First-principles data

formula & space group & functional & heat of formation [eV per atom] \\
\hline
F12 H24 N6 O12 S3 Sb4 & P3, #143 & r²SCAN+rVV10, corrected for spin-orbit coupling & -1.34 \\
As2 Na2 O1 Ti2 & I4/mmm, #139 & MS2 & -1.33 \\